First-principles data

With r²SCAN+rVV10, we obtain for the reaction H2(g) → H* + H* (dissociative adsorption; H goes to the N rest atom and H to the In adatom) at an adatom and the nearest rest atom (bare In and bare N) on clean InN(000-1) with a 2×2 In-adatom reconstruction (1.30 nm² cell) a net charge of the reacting N atom from Bader analysis of the transition state of -1.39 e and a net charge of the reacting In atom from Bader analysis of the transition state of 1.28 e.